First-principles data

* amorphous C89H11 at 2.505 g/cm³: r2SCAN+rVV10 (remark: a learned potential made the glass; this method failed its lab check; its conductivities tend to be low) κ_AF at 100 K 0.453 W/(m·K), κ_AF at 150 K 0.841 W/(m·K), κ_AF at 200 K 1.23 W/(m·K), κ_AF at 250 K 1.58 W/(m·K), κ_AF at 400 K 2.34 W/(m·K), κ_AF at 500 K 2.64 W/(m·K)
* non-crystalline hafnium aluminum silicon oxynitride (Hf0.41Al0.39Si0.2O0.81N0.663): r2SCAN+rVV10 (remark: a learned potential made the glass) density 6.404 g cm⁻³, elastic modulus 171.580 GPa, mean cation coordination number 5.008, mean bond distance 1.969 Å, E_form -2.456 eV atom⁻¹
* non-crystalline Ta0.36Zr0.28Y0.2Sc0.16O2: r2SCAN+rVV10 (remark: a learned potential made the glass) vibrational specific heat (harmonic, T = 500 K) 0.452 kJ/(kg K), vibrational specific heat (harmonic, T = 600 K) 0.467 kJ/(kg K)
* non-crystalline lanthanum aluminum hafnium yttrium oxynitride (La0.63Al0.19Hf0.09Y0.09O0.906N0.426): r2SCAN+rVV10 (remark: a learned potential made the glass) vibrational specific heat (harmonic, T = 100 K) 0.167 kJ/(kg K), vibrational specific heat (harmonic, T = 150 K) 0.235 kJ/(kg K), vibrational specific heat (harmonic, T = 200 K) 0.283 kJ/(kg K), vibrational specific heat (harmonic, T = 250 K) 0.318 kJ/(kg K), vibrational specific heat (harmonic, T = 300 K) 0.342 kJ/(kg K), vibrational specific heat (harmonic, T = 400 K) 0.372 kJ/(kg K)